Simulation summary

A neutral Zr-site vacancy (site 1 of 2) in Zr3Pd4Sb4 in I-42m (33-atom simulation cell, with respect to the elemental phases) was studied in DFT-PBEsol, where its ΔEf equals 4.08 eV.
Within MACE-MPA-0 (machine-learned potential), a neutral Rh-site vacancy (next to 6 Rh and 6 Ru) in Ru4Rh5 in I4/mmm (27-atom host supercell, Rh-rich regime) is found to have a ΔEf of 2.29 eV.
Neutral Al on the As site (site 3 of 5) in ordered In0.5Al0.5As0.625Sb0.375 in Cm (32-atom simulation cell, with respect to the elemental phases) was studied in DFT (r2SCAN) (remark: doubtful), where its ΔEf equals 2.08 eV.
Within rVV10, a neutral Nb self-interstitial in SnZrNb2S8 in P2/m (24-atom simulation cell, with respect to the elemental phases) is found to have a ΔEf of -1.46 eV.
Within DFT (r2SCAN), neutral La on the Sr site in SrLaPSe in R3m (28-atom simulation cell, with respect to the elemental phases) (remark: doubtful) is found to have a ΔEf of -0.43 eV.
A neutral N-site vacancy in ε-dititanium nitride (24-atom host supercell, Ti-rich regime) was studied in DFT (LDA) (remark: doubtful: it includes the strain energy of another functional's geometry), where its ΔEf equals 0.42 eV.
Within PET-OMAD-S (machine-learned potential), a neutral Ta-on-W antisite (site 3 of 3) in TaW3Se8 in Pmm2 (24-atom cell, from the pure elements) (remark: doubtful: it includes the strain energy of another functional's geometry) is found to have a ΔEf of -0.95 eV.
Within WC, a neutral Rh-site vacancy (next to 4 Mg, 6 Rh and 4 Ti) in MgTi2Rh3 in P4/mmm (24-atom simulation cell, with respect to the elemental phases) (remark: doubtful: it includes the strain energy of another functional's geometry) is found to have a ΔEf of 2.36 eV.
Within DFT (r2SCAN), a neutral In-site vacancy (site 1 of 3) in In3Al2N3As2 in Cm (30-atom simulation cell, with respect to the elemental phases) is found to have a ΔEf of 2.02 eV.
A neutral Pd-site vacancy (11-fold site) in MgPd5Ga in P4/mmm (28-atom simulation cell, with respect to the elemental phases) was studied in DFT-PBEsol, where its ΔEf equals 1.18 eV.
Neutral S on the Se site in Y2SSe2 in Immm (35-atom simulation cell, with respect to the elemental phases) was studied in PET-MAD-S 1.6 (machine-learned potential), where its ΔEf equals -0.40 eV.
Neutral S on the Te site (site 1 of 3) in ordered CdS0.2Se0.2Te0.6 in Cm (30-atom simulation cell, with respect to the elemental phases) was studied in MS1 (remark: doubtful: it includes the strain energy of another functional's geometry), where its ΔEf equals -0.34 eV.